Simulation summary

clean RuAl(110) surface, surface Al atom (bonded to 6 Ru and 3 Al, and to 2 C of the adsorbate; 0.3 Å below the adsorbate-free surface's top heavy atom) beside reacted thiophene (rearranged), surface coverage 1.00 nm⁻²
functional: RPBE ΔSCF on r2SCAN+rVV10 geometries
remark: its lab check passed, but had no case like this; other products may be lower
Al 2p3/2 CLS relative to the substrate component: 0.34 eV

reaction Ni(Me-amd)* → Ni(CH3NC(CH3)NCH2)* + H* on Al/Ni-terminated NiAl(110), Me-amd: N,N'-dimethylacetamidinate
functional: rev-vdW-DF2
d$_{TS}$(C-H), breaking bond: 1.58 Å
rigid-slab imaginary frequency at the first-order saddle point, given as a positive number: 956 cm⁻¹
net QTAIM charge on the adsorbate in the transition state: -1.26 e
ΔZPE‡ (forward): -0.18 eV